Calculations on the 121Sb Mössbauer resonance in orthorhombic BaRh₅Sb₃ [Cmcm] with r²SCAN yield a mean isomer shift against InSb of 2.04 mm/s.